Calculated properties

an O vacancy with added N near the interface of amorphous HfO2 on amorphous InGa3Zn2O8, 2.0 Å into the amorphous HfO2 from interface 1; HISS (remark: one site in one model; includes a wider rearrangement of the stack; a lower state of another sort isn't counted; a lower structure may be missing; not checked against measurements); Eb(N) at constant q = +2 (vs. free N atom, Eb > 0 means bound) 1.02 eV; energy required to remove the N atom to a free atom, with the Fermi level at the CBM of amorphous InGa3Zn2O8 3.22 eV